Calculations on BaRuNiAs2 (I-4m2) with DFT (PBEsol) yield a formation energy of -0.66 eV per atom.
Calculations on Ge$_2$O$_8$TaY (I$\bar{4}$m2, tetragonal) with r2SCAN meta-GGA yield a formation energy of -2.59 eV per atom.
Calculations on B$_4$ScTi (P6/mmm, hexagonal) (superlattice, 1/1 stacking) with DFT (PBEsol) yield a formation energy of -1.02 eV per atom.
With HSE06 hybrid DFT, we obtain for CoIr$_2$Si$_6$ (P$\bar{3}$m1, trigonal) (remark: doubtful: it includes the strain energy of another functional's geometry) a formation energy of -0.49 eV per atom.
With DFT (PBEsol), we obtain for CaLaSe$_2$ (P4/mmm, tetragonal) a formation energy of -2.00 eV per atom.
Calculations on YPt3B (P4mm) with DFT (PBEsol) yield a formation energy of -0.93 eV per atom.
With OFR2, we obtain for the vanadium gallium carbide V2GaC (R3m) (remark: doubtful: it includes the strain energy of another functional's geometry) a formation energy of -0.58 eV per atom.
Calculations on AsCoLa (I4$_1$md, tetragonal) with SevenNet-l3i5 (machine-learned potential) yield a formation energy of -0.88 eV per atom.
With HSE06 hybrid DFT, we obtain for Al$_5$Ru (I4/mcm, tetragonal) (remark: doubtful: it includes the strain energy of another functional's geometry) a formation energy of -0.42 eV per atom.
With HSE06 hybrid DFT, we obtain for GaLiO$_4$Zn$_2$ (I$\bar{4}$2m, tetragonal) a formation energy of -1.84 eV per atom.
Calculations on Al$_6$CuRh (P4/mmm, tetragonal) with MACE-MPA-0 (machine-learned potential) yield a formation energy of -0.28 eV per atom.
With mBEEF, we obtain for Ti3MoAl2 (P4/mmm) a formation energy of -0.36 eV per atom.